Computed values

Within r2SCAN+U ΔSCF, scaled to measurement, Lu$_{4}$O$_{9}$Sr$_{3}$ [R3] (site: Sr1) is found to have an estimated lowest 4f→5d absorption energy of Ce³⁺ of 2.74 eV.
BiIn$_{3}$Te$_{3}$ [Cm] was studied in r2SCAN+rVV10, where its cell volume per atom equals 37.1 Å^3/atom.
The (10-10) facet of AlC$_{2}$Ta$_{2}$Zr [P6$_{3}$/mmc] was studied in r2SCAN (remark: on (10−10), next to Ta), where its r2SCAN E$_{act}$ for H$_{2}$O_ads dissociation equals 0.37 eV and its E$_{TS}$ for H$_{2}$O dissociation in r2SCAN equals -0.409 eV.
The (10-12) facet of Al$_{2}$Co$_{3}$Fe [P-3m1] was studied in r2SCAN, where its γ$_{surf}$ equals 2.39 J m-2.
Within HSE06, O$_{6}$SbTaTi [Cc] is found to have a magnetization M of 0.00 μ_B/atom.
Within HSE06, LuGaN2 [Pna21] is found to have a theoretical E$_{g}$ (direct) of 3.62 eV, a theoretical fundamental gap including spin–orbit effects of 3.61 eV, a calculated density of 8.20 g/cm3 and a formation energy with respect to competing phases of 180 meV per atom.
Within r2SCAN, the neutral point defect $\mathrm{V_{S}}$ in InS$_{2}$Se$_{2}$Ta$_{2}$ [Imm2] (S-rich) is found to have an E$_{f}$ of 3.24 eV.
Cr$_{7}$Mg$_{16}$N$_{24}$Sb [Pm] was studied in r2SCAN (remark: the magnetic order is undecided), where its magnetization M equals 0.15 μ_B/atom.
Within r2SCAN+rVV10, Ga$_{3}$RuSm$_{3}$ [C2/m] is found to have an E$_{form}$ of -0.65 eV per atom.
Within r2SCAN+rVV10, Ge$_{4}$S$_{3}$Se [P-1] is found to have a bulk modulus B$_{0}$ of 30 GPa.
Co$_{5}$GaMn$_{6}$ [Cm] was studied in r2SCAN, where its bulk modulus B$_{0}$ equals 162 GPa.
Within r2SCAN+rVV10, C$_{4}$Cl$_{4}$N$_{8}$O$_{8}$ [P2$_{1}$/c] is found to have a bulk modulus B$_{0}$ of 15 GPa.